Simulation summary

r2SCAN+rVV10 run on (Y, Ta) co-doped monoclinic HfO2 (P21/c) with 6.25% Y and 6.25% Ta on the cation sites, in-plane lattice fixed to the polar phase's (001) plane at -2% biaxial strain, most stable orientation of this phase, one Hf28Y2Ta2O64 special quasirandom structure finished: average in-plane stress (positive = tensile, negative = compressive) = -9.9 GPa